ordered AgIn0.5Ga0.5Se2 (space group No. 82), V_Se center / DD-RSH-CAM / transition level above valence band (+2/0): 0.76 eV / transition level below conduction band (+2/0): 0.84 eV / transition level above valence band (0/-1): 1.54 eV / transition level below conduction band (0/-1): 0.06 eV
4H-silicon carbide (space group No. 186), Mg_Si–B_Si / hybrid DFT (HSE06) (remark: B_Si–Mg_Si can rearrange into a lower defect) / transition level above valence band (+1/0): 0.31 eV / transition level below conduction band (+1/0): 2.83 eV / transition level above valence band (0/-1): 0.66 eV / transition level below conduction band (0/-1): 2.48 eV / transition level above valence band (-1/-2): 1.05 eV / transition level below conduction band (-1/-2): 2.09 eV
wurtzite aluminum nitride, V_N–Y_Al / PBE0 / transition level above valence band (+3/+2): 1.20 eV / transition level above valence band (+2/+1): 1.61 eV / transition level above valence band (+1/0): 4.14 eV / transition level above valence band (0/-1): 4.73 eV / transition level above valence band (-1/-2): 5.53 eV
krieselite (Al2GeO4F2), Sb_Ge center / r2SCAN with HSE06 band edges / transition level above valence band (+1/0): 4.19 eV / transition level below conduction band (+1/0): 2.27 eV / transition level above valence band (0/-1): 4.56 eV / transition level below conduction band (0/-1): 1.90 eV
MgGaF5 (magnesium gallium fluoride) (space group No. 20), V_F center, 8c position, (x, y, z) = (0.2, 0.1, 1.0) / r2SCAN with HSE06 band edges (remark: further charges may be stable) / transition level above valence band (+1/0): 6.20 eV / transition level below conduction band (+1/0): 2.14 eV / transition level above valence band (0/-1): 6.42 eV / transition level below conduction band (0/-1): 1.91 eV
In2Se2S (space group No. 12), Mg_In center, 4i position, fractional coordinates 0.34, 0, -0.0 / r2SCAN+rVV10 with HSE06 band edges (remark: further charges may be stable; The perfect crystal gains by a distortion that a defect or a carrier set off in another calculation, so it is probably unstable at 0 K, and these numbers are for the undistorted form) / transition level above valence band (0/-1): 0.51 eV / transition level below conduction band (0/-1): 1.48 eV
beta-Ga2O3 (space group C2/m), N on O's site next to Si on Ga's site / hybrid DFT (HSE06) (remark: the host may rearrange around N_O–Si_Ga(+6); N_O–Si_Ga(+6) may not be converged; N_O–Si_Ga(+5) is lower with its parts further apart; N_O–Si_Ga(+5) has rearranged away from the named sites; the host may rearrange around N_O–Si_Ga(+5); N_O–Si_Ga(+5) may not be converged) / transition level above valence band (+6/+5): 0.50 eV / transition level below conduction band (+6/+5): 3.68 eV
c-boron nitride, H_i–Be_B / hybrid DFT (HSE06) / transition level above valence band (0/-2): 4.99 eV / transition level below conduction band (0/-2): 0.80 eV
IGZO (InGaZnO4) (space group No. 10), V_Ga–Sn_In, ordered alloy structure / PBE0 / transition level above valence band (-1/-2): 1.69 eV
stannite Ag2CdGeSe4, F_Se center / hybrid DFT (HSE06) / transition level above valence band (+1/0): 0.86 eV / transition level below conduction band (+1/0): 0.01 eV
Cu2SiSe3 (space group No. 9), Ni_Cu center, position 4a, x/a = 0.01, y/b = 0.25, z/c = 0.5 / DD-RSH-CAM / transition level above valence band (+1/0): 1.27 eV / transition level below conduction band (+1/0): 0.51 eV
monoclinic ZrO2 (space group P21/c), interstitial Zn / DD-RSH-CAM (remark: further charges may be stable) / transition level above valence band (+2/0): 4.93 eV / transition level below conduction band (+2/0): 1.34 eV
zinc telluride (ZnTe) (space group No. 186), N_Te center, 2b site (1/3, 2/3, 0.47) / hybrid DFT (HSE06) / transition level above valence band (0/-1): 0.08 eV / transition level below conduction band (0/-1): 2.24 eV
Al5C3N (space group No. 186), O_N center / r2SCAN with HSE06 band edges / transition level above valence band (+1/0): 1.60 eV / transition level below conduction band (+1/0): 0.02 eV
β-Ga2Se3 (space group Cc), As on Se's site, site 4a at 0.16 0.08 0.38 / r2SCAN with HSE06 band edges (remark: further charges may be stable) / transition level above valence band (0/-1): 0.61 eV / transition level below conduction band (0/-1): 1.50 eV
rock salt barium telluride (space group No. 225), Sb_Te center / hybrid DFT (HSE06) / transition level above valence band (+3/+1): 0.13 eV / transition level below conduction band (+3/+1): 2.17 eV / transition level above valence band (+1/0): 0.32 eV / transition level below conduction band (+1/0): 1.98 eV / transition level above valence band (0/-1): 1.00 eV / transition level below conduction band (0/-1): 1.30 eV
hexagonal germania, Mg_Ge center / hybrid DFT (HSE06) (remark: the host may rearrange around Mg_Ge(+1); the host may rearrange around Mg_Ge(+2)) / transition level above valence band (+2/+1): 0.68 eV / transition level below conduction band (+2/+1): 4.78 eV
β-La2WO6 (space group P212121), Mg on La's site, site 4a at 0.24 0.05 0.17 / hybrid DFT (HSE06) / transition level above valence band (+1/-1): 1.55 eV / transition level below conduction band (+1/-1): 3.20 eV
RuGa2 intermetallic (space group No. 70), H_i center / r2SCAN with HSE06 band edges / transition level above valence band (+1/0): 0.58 eV / transition level below conduction band (+1/0): 0.01 eV
HgZnS2 (space group Pmn21), F on S's site, site 2a at 0 0.11 0.61 / r2SCAN with HSE06 band edges / transition level above valence band (+1/-1): 1.16 eV / transition level below conduction band (+1/-1): 0.33 eV
copper(I) tetrabromoaluminate (CuAlBr4) (space group No. 112), O_Br center / r2SCAN+rVV10 with HSE06 band edges / transition level above valence band (+1/0): 0.37 eV / transition level below conduction band (+1/0): 3.61 eV / transition level above valence band (0/-1): 1.63 eV / transition level below conduction band (0/-1): 2.36 eV
monoclinic hafnia (space group No. 14), C_O–C_O / hybrid DFT (HSE06) (remark: C_O–C_O(+4) has rearranged away from the named sites; a level of C_O–C_O may be missing) / transition level above valence band (+4/+2): 1.89 eV / transition level below conduction band (+4/+2): 3.80 eV
YIn3S6 (yttrium indium sulfide) (space group No. 11), Y_In center, at (0.98, 0.25, 0.7) on a 2e lattice site / r2SCAN with HSE06 band edges / transition level above valence band (+1/0): 0.06 eV / transition level below conduction band (+1/0): 1.91 eV
ErMoO4Cl (space group No. 12), V_Cl center / hybrid DFT (HSE06) (remark: further charges may be stable; 4f levels left out) / transition level above valence band (+1/0): 3.10 eV / transition level below conduction band (+1/0): 0.66 eV
Sr2O(CN2) (space group No. 166), N_O center / hybrid DFT (HSE06) / transition level above valence band (0/-1): 2.16 eV / transition level below conduction band (0/-1): 2.75 eV
cesium hexafluoroantimonate (CsSbF6) (space group No. 148), Si_Sb center / DD-RSH-CAM / transition level above valence band (+1/0): 5.13 eV / transition level below conduction band (+1/0): 7.29 eV / transition level above valence band (0/-1): 5.84 eV / transition level below conduction band (0/-1): 6.58 eV
zinc blende indium(III) phosphide (space group No. 216), P_In–Be_In / hybrid DFT (HSE06) / transition level above valence band (+1/0): 1.14 eV / transition level below conduction band (+1/0): 0.21 eV / transition level above valence band (0/-1): 1.25 eV / transition level below conduction band (0/-1): 0.10 eV
La4Al2O9 (lanthanum aluminum oxide) (space group No. 14), Co_Al center, at (0.15, 0.19, 0.62) on a 4e lattice site / hybrid DFT (HSE06) / transition level above valence band (+1/0): 1.23 eV / transition level below conduction band (+1/0): 4.48 eV / transition level above valence band (0/-1): 2.80 eV / transition level below conduction band (0/-1): 2.92 eV / transition level above valence band (-1/-2): 5.20 eV / transition level below conduction band (-1/-2): 0.51 eV
BaP10 (barium phosphide) (space group No. 36), Se_P center, position 4a, x/a = 0, y/b = 0.19, z/c = 0.58 / r2SCAN with HSE06 band edges / transition level above valence band (+1/0): 1.31 eV / transition level below conduction band (+1/0): 0.63 eV / transition level above valence band (0/-1): 1.33 eV / transition level below conduction band (0/-1): 0.61 eV
ordered BeSiAs0.5P1.5 (space group No. 5), O_As center / r2SCAN with HSE06 band edges / transition level above valence band (+1/0): 1.34 eV / transition level below conduction band (+1/0): 0.34 eV / transition level above valence band (0/-1): 1.45 eV / transition level below conduction band (0/-1): 0.23 eV
ZnPdF6 (space group R-3), palladium-site terbium / r2SCAN with HSE06 band edges (remark: further charges may be stable; 4f levels left out) / transition level above valence band (0/-1): 1.13 eV / transition level below conduction band (0/-1): 2.74 eV
ordered BeSn0.5Ge0.5As2 (space group No. 82), Li_Be center, 2c position, (x, y, z) = (0, 0.5, 0.25) / r2SCAN with HSE06 band edges / transition level above valence band (0/-1): 0.03 eV / transition level below conduction band (0/-1): 1.28 eV